Formula, Symmetry, Case, Theory, Remark, Result
bare W(110), -, "reaction HfI4 → HfI3* + I* at a full inhibitor layer of 3-hexyne (bound by hexyne → C6H9* + ½ H2; 3.4 per nm²), less one molecule per cell,, 1.48 nm² cell, gas at 10 Pa", transition-state theory on rev-vdW-DF2//r2SCAN+rVV10, not checked against measurements; an unconfirmed saddle; with estimated vibrations, log10 of the reverse rate constant in s⁻¹ (250 °C) 10.7; log10 of the reaction probability per collision (250 °C) 0.0
reaction acac* → CH3C(O)CC(CH3)O* + H* on Al/Rh-terminated RhAl(110), -, acac: acetylacetonate, harmonic transition-state theory on optB88-vdW//rev-vdW-DF2, the same calculation in rev-vdW-DF2 missed its lab check on barriers, "log10 of the forward rate constant in s⁻¹ (200 °C) 10.2; log10 of the forward rate constant in s⁻¹ (300 °C) 10.9; log10 of the forward rate constant in s⁻¹ (400 °C) 11.4; log10 of the backward rate constant in s⁻¹ (300 °C, per site at unit coverages) 7.6"
TlCu4S3, No. 123, structure optimized with r2SCAN, LAK, -, "product ρλ of resistivity and mean free path (constant mean free path, along a) 21.6 ×10⁻¹⁶ Ω m²; product ρλ of resistivity and mean free path (constant mean free path, along c) 88.9 ×10⁻¹⁶ Ω m²; product ρλ of resistivity and mean free path (constant mean free path, from the conductivity's mean over directions) 28.9 ×10⁻¹⁶ Ω m²"
one Y atom on free-standing pristine monolayer 1H-MoSe2, -, where it lands, r2SCAN+rVV10, this method missed its lab check, distance from the sheet's mid-plane 3.59 Å
"polar orthorhombic (space group No. 29) HfO2 with Sc on 6.25% of cation sites, compensating V_O on 1.56% and uncompensated V_O on 1.56% of O sites", -, "zero pressure, one Hf30Sc2O62 SQS", PBEsol, not checked against measurements, Hill bulk modulus 213 GPa; Hill shear modulus 104 GPa
Cu, Fm-3m, Ar trapped at a vacancy, PBEsol on rescaled r2SCAN geometries, "not checked against measurements; the small cell strains the interstitial, raising its energy", log10 of the vacancies per host atom needed to trap half of the Ar (100 °C) -60.1; log10 of the vacancies per host atom needed to trap half of the Ar (400 °C) -32.9; log10 of the vacancies per host atom needed to trap half of the Ar (800 °C) -20.3
In_i in a-SiOCN:H (11% H), -, Fermi level in the centre of the gap, DD-PBE0 on r2SCAN geometries, not checked against measurements; the glass is a bond-switching model, most stable charge state 1 e
the reaction HCO* → CO* + H* on Al/Ni-terminated NiAl(110), -, -, harmonic transition-state theory on r2SCAN+rVV10//rev-vdW-DF2, the same calculation in rev-vdW-DF2 missed its lab check on barriers, "log10 of the forward rate constant in s⁻¹ (200 °C) 5.2; log10 of the forward rate constant in s⁻¹ (300 °C) 6.8; log10 of the forward rate constant in s⁻¹ (400 °C) 7.9; log10 of the backward rate constant in s⁻¹ (300 °C, per site at unit coverages) -0.6"
"the aqueous conversion of [Cu(C2H6O7P2)(H2O)]⁻ (distorted T-shaped, singlet, ligand bound by 2 phosphoryl O, protonated at alcohol O and phosphoryl O ×2) to [Cu(C2H6O7P2)(H2O)2]⁻ (tetrahedral, singlet, ligand bound by 2 phosphoryl O, protonated at alcohol O and phosphoryl O ×2)", -, "balanced by liquid water; ligand, in any protonation state: 1-hydroxyethane-1,1-diphosphonate", r2SCAN-D4/SMD//B3LYP-D4 with no outer waters, not checked against measurements, standard Gibbs energy change at 25 °C 3.8 kJ/mol
hydroxylated (0001) surface of α-Al2O3 at a bridging OH coverage of 15.3 nm⁻², -, "band of the umbrella of CH3 bonded to Si (2 modes per cell) at the reacting site after the step O-H* + SiMe2(NMe2)2 → O-SiMe2(NMe2)* + HNMe2, in-plane cell area of 1.4 nm²", r2SCAN+rVV10, such values missed their lab check in r2SCAN+rVV10; the product may have lower forms, harmonic wavenumber of the band's lowest mode 1243 cm-1; harmonic wavenumber of the band's highest mode 1252 cm-1; harmonic wavenumber (as seen by a field normal to the surface) 1251 cm-1; harmonic wavenumber (as seen by a field parallel to the surface) 1246 cm-1
beta-gallium oxide, -, "O_i–Si_Ga, charge 0, spin 1/2, on the Ga site with 4 O at a mean 1.84 Å, about C1 symmetry, nucleus: Ga with 6 O at 1.93 to 2.10 Å, 2.49 Å from the atom with the most spin", HSE06, this charge is never the stable one, quadrupole coupling eQVzz/h of ⁶⁹Ga 21.0 MHz; field-gradient asymmetry η 0.45; net spin on the atom (in its Voronoi cell) -0.007 electrons; net s spin on the atom (in its PAW sphere) -0.002 electrons; net p spin on the atom (in its PAW sphere) -0.004 electrons; net d spin on the atom (in its PAW sphere) -0.001 electrons
clean Ru(10-10) surface, -, "reaction BuSH → C4H9S* + H* (by C-H scission; BuSH = butanethiol), at a gas pressure of 10 Pa, in a 0.92 nm² simulation cell", transition-state theory on optB88-vdW//r2SCAN+rVV10, r2SCAN+rVV10 missed its lab check on sticking probabilities; assumes that the H is carried off; its electronic state is in doubt; r2SCAN+rVV10's magnetism here may be an artefact; with estimated vibrations, "log10 of the net rate per site in s⁻¹, ignoring competing reactions (150 °C) 4.4; log10 of the net rate per site in s⁻¹, ignoring competing reactions (250 °C) 4.4; log10 of the net rate per site in s⁻¹, ignoring competing reactions (350 °C) 4.3; log10 of the net rate per site in s⁻¹, ignoring competing reactions (450 °C) 4.3"